Calculated properties

r2SCAN+rVV10 run on F-43m TbNiSb(100) on Fm-3m AgCl(100) finished: work of separation per unit area = 1.46 J m⁻², d_min (film–substrate) = 2.29 Å, dipole potential step across the interface = -1.82 eV
r2SCAN+rVV10 run on I4/mcm Ta5Ge3(110) on Fd-3m C(110) (remark: this method failed a lab check: work of separation) finished: work of separation per unit area = 5.21 J m⁻²